First-principles data

MoSSe, freestanding sheet | MS2 (remark: doubtful) | CBM depth below vacuum: 3.8 eV
Co$_{3}$Cu$_{4}$ (R-3m, #166), +1% biaxial strain in the (0001) plane | DFT-PBEsol | net spin moment: 0.7 μB/atom
Pb2SiN2Cl2 (C2/m), at 4 GPa | optB86b-vdW | calculated E$_{g}$ (direct): 2.528 eV
InGaSSe, freestanding sheet | HSEsol | CBM depth below vacuum: 4.2 eV
HfTaCSi (R3m, #160) | PET-OMat-S (machine-learned potential) | C$_{44}$: 22.55 GPa | Poisson's ratio from the Hill-averaged bulk and shear moduli: 0.387 | polycrystalline longitudinal sound velocity: 4.595 km/s | polycrystalline shear wave velocity: 1.974 km/s | θ$_{D}$^el: 270.4 K
MnZn3 (P4/mmm) | DFT-PBEsol | unit-cell parameter a: 3.798 Å | length of lattice vector c: 3.602 Å | calculated density: 8.025 g cm⁻³ | ⟨d$_{NN}$⟩: 2.617 Å | smallest first-neighbour distance of manganese: 2.617 Å | d$_{max}$ from Mn to its first coordination shell: 2.685 Å
titanium orthosilicate (Cmmm, #65) | DFT-r2SCAN | atomic volume: 9 Å³ per atom
LaTi$_{3}$Si$_{4}$ (Pm, #6), -3.6% biaxial strain in the (010) plane | DFT-r2SCAN | atomic volume: 17 Å³ per atom